DFT results

AuAlTi2O6 (space group Pmm2)
functional: DFT (PBE)
remark: doubtful
harmonic mean of the directional hole effective masses: 6.776 m₀

GeSi9 (space group No. 119), +0.8% uniaxial strain along [100]
functional: DFT (PBEsol)
harmonic mean of the directional hole effective masses: 0.211 m₀
elastic strain energy: 0.615 meV/atom
uniaxial stress (+ tensile, − compressive): 1.230 GPa

Al7Ga2P3As6 (space group No. 8), -4.5% uniaxial strain along [100]
functional: DFT (PBEsol)
harmonic mean of the directional hole effective masses: 0.237 m₀
elastic strain energy: 15.94 meV/atom
uniaxial stress (+ tensile, − compressive): -4.985 GPa

In2AlP2As (space group P3m1)
functional: DFT (PBEsol)
harmonic mean of the directional hole effective masses: 0.142 m₀
Voigt–Reuss–Hill shear modulus: 33.85 GPa
polycrystalline Young's modulus (Hill): 87.12 GPa
single-crystal elastic constant C11: 119.1 GPa
single-crystal elastic constant C12: 45.01 GPa

ScGe2SbTe5 (space group No. 156)
functional: DFT-LDA
harmonic mean of the directional hole effective masses: 0.136 m₀

Hf2Zr3O10 (space group No. 139), +2% biaxial strain in the (001) plane
functional: DFT (r2SCAN)
harmonic mean of the directional hole effective masses: 0.693 m₀

PbZn3Te4 (space group No. 156)
functional: DFT (PBEsol)
harmonic mean of the directional hole effective masses: 0.352 m₀

Sr2HfSnO6 (space group No. 225), at 4.5 GPa
functional: DFT (PBE)
remark: doubtful
harmonic mean of the directional hole effective masses: 1.210 m₀

TiCl4 (titanic chloride) (space group No. 13), on the lattice of HfCl4
functional: rev-vdW-DF2
harmonic mean of the directional hole effective masses: 2.644 m₀

Na2ZnSnO4 (space group No. 1)
functional: mBJ
remark: doubtful
harmonic mean of the directional hole effective masses: 2.574 m₀

Al3As2Sb (space group No. 156)
functional: DFT (PBEsol)
harmonic mean of the directional hole effective masses: 0.227 m₀
Voigt–Reuss–Hill shear modulus: 35.02 GPa
polycrystalline Young's modulus (Hill): 88.90 GPa
single-crystal elastic constant C11: 116.7 GPa
single-crystal elastic constant C12: 40.08 GPa

Sr2HfPbO6 (space group No. 225)
functional: DFT (PBE)
remark: doubtful
harmonic mean of the directional hole effective masses: 1.293 m₀

Lu2ScAlO6 (space group No. 87)
functional: DFT (PBE)
remark: doubtful
harmonic mean of the directional hole effective masses: 1.079 m₀

Pb4Mg2Se4TeS (space group No. 38)
functional: RPBE
harmonic mean of the directional hole effective masses: 0.190 m₀

SnSiSSe3 (space group No. 156)
functional: r2SCAN+D3(BJ)
harmonic mean of the directional hole effective masses: 0.524 m₀

Ge5SSeTe3 (space group No. 8), +1% uniaxial strain along [010]
functional: DFT-LDA
remark: doubtful
harmonic mean of the directional hole effective masses: 0.126 m₀